DFT results

An O atom (bonded to 3 In; 3.06 Å from the defect) at interstitial H (charge -1; as H on metal; nearest metals In at 1.9 Å, Zn at 1.9 Å, Zn at 2.5 Å, In at 3.2 Å and In at 3.3 Å) in amorphous InGaZnO<sub>4</sub> cooled from the melt at 3 K/ps was studied in LAK on r²SCAN geometries (remark: such values missed their lab check; a learned potential made the glass; usually not the lowest form at this charge; includes a lasting rearrangement of the glass), where its quadrupole coupling C_Q of ¹⁷O equals 5.51 MHz.